MoFeCoGe (F4̄3m, cubic) by DFT-r2SCAN => average volume per atom 12.5 Å³/atom